{"compound": "rhombohedral Ce6TaO12", "space_group": "R-3", "method": "r²SCAN+U", "N(E_F) [per eV per atom]": 0.94}
{"compound": "monoclinic La3CoGa3", "space_group": "C2/m", "method": "r2SCAN", "orbital-resolved DOS at E_F for La 5d (eV⁻¹ per La atom)": 0.67, "orbital-resolved DOS at E_F for La 4f (eV⁻¹ per La atom)": 0.074, "orbital-resolved DOS at E_F for Co 3d (eV⁻¹ per Co atom)": 0.42, "orbital-resolved DOS at E_F for Ga 4s (eV⁻¹ per Ga atom)": 0.023, "orbital-resolved DOS at E_F for Ga 4p (eV⁻¹ per Ga atom)": 0.35}